Task: estimate the HISS result for Cl on O's site in amorphous InGaZnO4 of low density (5.24 g/cm³) (at an O site originally bonded to Zn at 1.99 Å, Zn at 2.00 Å, In at 2.05 Å, In at 2.16 Å) (remark: a learned potential made the glass; not checked against measurements; one site in one model; the ion has left its site, so it's more like an interstitial near a neutral vacancy; includes a lasting rearrangement of the glass).
Answer: E_c − ε(-/+) -0.44 eV